Na2Mg(SO3)2·2H2O (P-1) by r2SCAN+rVV10 => magnetic moment 0.0 μB per atom
Cu2ZnSiSeS3 (P1) by r2SCAN+rVV10 => magnetic moment 0.0 μB per atom
GaBi7K16Cl40 (No. 8) by HSEsol => magnetic moment 0.0 μB per atom
Pd2GaTe (P21/c) by r2SCAN => magnetic moment 0.0 μB per atom
Pt5MgAs (No. 123) by r2SCAN => magnetic moment 0.0 μB per atom
Cu5BaP3 (No. 63) by r2SCAN => magnetic moment 0.0 μB per atom
In2Li2GeSe6 (No. 9) by r2SCAN => magnetic moment 0.0 μB per atom
mackinawite (FeS) (No. 129) by r2SCAN+rVV10 => magnetic moment 0.0 μB per atom
Ga2CuAsS2 (No. 119) by r2SCAN => magnetic moment 0.0 μB per atom
Bi3SbTe6 (R3m) by r2SCAN+rVV10 => magnetic moment 0.0 μB per atom
TiNb7Si8O32 (I-42m) by r2SCAN (remark: the magnetic order is undecided) => magnetic moment 0.1 μB per atom
Na4CuTeO6 (C2/c) by r2SCAN (remark: the magnetic order is undecided) => magnetic moment 0.1 μB per atom
Fe4AlGe (P3m1) by r2SCAN => magnetic moment 1.6 μB per atom
Co2USi2 (No. 139) by r2SCAN => magnetic moment 0.1 μB per atom
Gd2LiS3 (No. 15) by r2SCAN+rVV10 => magnetic moment 0.0 μB per atom
Y3MoP4O16 (No. 1) by r2SCAN (remark: the magnetic order is undecided) => magnetic moment 0.1 μB per atom